Simulation summary

Crystal & Space group & System & Method & Remark & Result & experiment \\
\hline
Rb$_{2}$OsO$_{3}$ & P6$_{3}$/m, #176 & - & r2SCAN+rVV10 & - & V$_{zz}$(Os) 7.26 ×10²¹ V/m²; EFG asymmetry parameter η at the Os site 0.00; magnitude of the Os quadrupole coupling constant 151 MHz; highest nuclear quadrupole resonance frequency of osmium 75.5 MHz & - \\
Bi1.267As0.733Te3 & R-3m & random alloy & DFT-HSE06 & - & energy gap E$_{g}$ from the VBM to the CB valley at k ≈ (0, 0.1, 1.18) 0.96 eV & - \\
V$_{4}$MnFe & C2/m, #12 & - & r2SCAN with spin–orbit coupling & - & MAE/V 0.014 MJ/m³; E$_{MAE}$ 0.0011 meV per magnetic atom & - \\
TaIrAu & Imm2, #44 & - & DFT-r2SCAN & - & magnitude of the Ir quadrupole coupling constant 232 MHz; highest nuclear quadrupole resonance frequency of iridium 123 MHz; V$_{zz}$(Au) -10.1 ×10²¹ V/m²; EFG asymmetry parameter η at the Au site 0.01; magnitude of the Au quadrupole coupling constant 134 MHz; highest nuclear quadrupole resonance frequency of gold 67.1 MHz & - \\
R3m GeTe(11-20) on Pbca PdSe2(001) & - & - & r2SCAN+rVV10 with HSE06 band edges & this method missed its lab check & valence-band offset (film minus the substrate) 0.33 eV; conduction-band offset (film minus the substrate) 0.33 eV & - \\
Sr3La4O9 & Cc & holes & HSE06 with spin–orbit coupling & - & peak thermoelectric power factor per relaxation time at 600 K 12 ×10¹⁰ W/(m K² s); peak thermoelectric power factor per relaxation time at 900 K 14 ×10¹⁰ W/(m K² s) & - \\
ScPd$_{3}$Au$_{2}$ & Cmmm, #65 & Au-197 Mossbauer data & DFT-r2SCAN & - & Au Mössbauer ΔE$_{Q}$ -1.27 mm/s; V$_{zz}$(Au) -11.6 ×10²¹ V/m²; EFG asymmetry parameter η at the Au site 0.40 & - \\
Ba$_{9}$Mg$_{4}$N & I4/m, #87 & - & DFT-r2SCAN & - & V$_{zz}$(Mg) 0.37 ×10²¹ V/m²; EFG asymmetry parameter η at the Mg site 0.59; magnitude of the Mg quadrupole coupling constant 1.77 MHz; highest nuclear quadrupole resonance frequency of magnesium 0.502 MHz; V$_{zz}$(N) 2.78 ×10²¹ V/m²; EFG asymmetry parameter η at the N site 0.01 & - \\
ZnSnO2 & C2/m & - & r2SCAN with spin–orbit coupling & - & intrinsic Seebeck coefficient at 900 K with DOS scattering -1045 μV K⁻¹ & - \\
Ca$_{2}$MnAs$_{2}$ & Cmc2$_{1}$, #36 & - & r2SCAN with spin–orbit coupling & - & m$_{L}$(Mn) with spins along the c direction 0.017 Bohr magnetons; orbital contribution to the Mn magnetic moment with spins oriented along [−0.08 1 0] 0.016 Bohr magnetons & - \\
ZrPtIn5 & P4/mmm & - & DFT-r2SCAN & - & V$_{zz}$(Pt) 4.14 ×10²¹ V/m²; EFG asymmetry parameter η at the Pt site 0.00 & - \\
URuSi & Pnma & - & DFT-r2SCAN & - & Ru–Si nearest-neighbor distance 2.44 Å; U–Ru nearest-neighbor distance 2.93 Å & - \\
MgCd3O4 & Pmmm & interstitial H, in the growth that favours it most & r2SCAN with HSE06 band edges & - & formation energy for E$_{F}$ in the middle of the band gap 0.06 eV & - \\
Ca$_{0.32}$Nb$_{0.27}$Ti$_{0.21}$Au$_{0.2}$ metallic glass & - & - & DFT-r2SCAN & a learned potential made the glass; the density missed its lab check & mean coordination by solid-angle shells 11.893; mean bond length by solid-angle shells 3.199 Å & - \\
Ti$_{3}$Nb$_{2}$Co$_{2}$ & C2/m, #12 & - & r2SCAN with spin–orbit coupling & - & orbital contribution to the Nb magnetic moment with spins oriented along [0.57 0 1] -0.004 Bohr magnetons; orbital contribution to the Co magnetic moment with spins oriented along [0.57 0 1] 0.025 Bohr magnetons; orbital magnetic moment of niobium with spins along [3 0 −2] 0.000 Bohr magnetons; orbital magnetic moment of cobalt with spins along [3 0 −2] 0.020 Bohr magnetons & - \\
Ca$_{2}$Rh$_{3}$IrSb$_{4}$ & P-4m2, #115 & - & DFT-r2SCAN & - & shear modulus μ 23.3 GPa; tensile modulus 65.2 GPa; elastic anisotropy (universal index) 0.95 & - \\
Y$_{2}$Co$_{3}$NiP$_{4}$ & P-4m2, #115 & - & r2SCAN with spin–orbit coupling & - & m$_{L}$(Y) with spins along the c direction -0.003 Bohr magnetons; Y orbital magnetic moment (spin quantization axis along a) -0.002 Bohr magnetons & - \\
Fm-3m PbSe(110) on F-43m GaP(110) & - & - & r2SCAN+rVV10 with HSE06 band edges & this method missed its lab check & conduction-band offset (film minus the substrate) -1.76 eV & - \\
SrAuAl & P-6m2, #187 & - & DFT-r2SCAN & - & magnitude of the Au quadrupole coupling constant 459 MHz; highest nuclear quadrupole resonance frequency of gold 230 MHz & - \\
Mg$_{3}$Au$_{2}$In & P4/mmm, #123 & Au-197 Mossbauer data & DFT-r2SCAN & - & Au Mössbauer ΔE$_{Q}$ 0.27 mm/s; V$_{zz}$(Au) 2.53 ×10²¹ V/m²; EFG asymmetry parameter η at the Au site 0.00 & - \\
TaCoRuSn & F-43m, #216 & - & DFT-r2SCAN & - & T$_{Curie}$ 267 K; molecular-field ordering temperature 327 K; Weiss temperature 210 K; energy span of the magnon dispersion 534 meV; spin-wave stiffness coefficient 410 meV Å²; magnetic exchange stiffness (A$_{ex}$) 5.3 pJ/m & - \\
CaZn$_{13}$ & Fm-3c, #226 & - & DFT-r2SCAN & - & lowest plasmon energy 11.43 eV & - \\
Al$_{2}$BiP & I-42d, #122 & - & r2SCAN+rVV10 and r2SCAN & - & hole polaron effective mass 0.51 mₑ & - \\
DyIr3B2 & P6/mmm & - & DFT-r2SCAN & - & magnitude of the B quadrupole coupling constant 0.304 MHz; highest nuclear quadrupole resonance frequency of boron 0.152 MHz & - \\
CrGeTe$_{3}$(0001)/AgScSe$_{2}$(10-10) stack & - & - & r2SCAN+rVV10 with HSE06 band edges & this method missed its lab check & conduction-band offset (film minus the substrate) -0.13 eV & - \\
h-BN & P63/mmc & N on B's site & r2SCAN+rVV10 with HSE06 band edges & further charges may be stable; The perfect crystal gains by a distortion that a defect or a carrier set off in another calculation, so it is probably unstable at 0 K, and these numbers are for the undistorted form & classical electron capture barrier for charge state +1 1.02 eV & - \\
BaCaMgSbP & Cmc2$_{1}$, #36 & Sb vacancy & DD-RSH-CAM & further charges may be stable & (2+/+) charge transition level above the VBM 0.50 eV; (2+/+) charge transition level below the CBM 0.93 eV; (+/0) charge transition level above the VBM 1.40 eV; (+/0) charge transition level below the CBM 0.02 eV & - \\
Sr$_{4}$Zn$_{3}$ & R-3m, #166 & - & DFT-r2SCAN & - & magnetic moment 0.00 μB per atom & - \\
Mn$_{2}$FeO$_{4}$ & C2/c, #15 & - & r2SCAN+U & - & magnetic moment 0.57 μB per atom & Mn2FeO4 (spinel): saturation moment per atom 0.221 μB \\
hexagonal Ge$_{2}$Sb$_{2}$Te$_{5}$ & - & holes in the valence band & r2SCAN with spin–orbit coupling & The undoped crystal's own electrons and holes change the coefficient by 10 μV/K or more up to 10¹⁸ per cm³ at 300 K, up to 10¹⁹ at 600 K and up to 10²⁰ at 900 K, and the second set's often at heavier doping and lower temperature too. Those values hang on the gap, and on giving electrons and holes the same relaxation time. r2SCAN usually makes a gap too narrow. HSE06 gives these bands a gap of 0.25 eV & S at carrier concentration 1e+21 cm⁻³ and T = 600 K 63 μV K⁻¹ & - \\
MgFeSn$_{2}$ & Cmcm, #63 & - & r2SCAN with spin–orbit coupling & - & MAE/V 0.12 MJ/m³; E$_{MAE}$ 0.058 meV per magnetic atom & - \\
I-42d ZnGeP2(101) on I-42d CuGaSe2(101), fit 2 & - & - & r2SCAN+rVV10 with dielectric-dependent hybrid r2SCAN band edges & this method missed its lab check & valence-band offset (film minus the substrate) 0.09 eV & - \\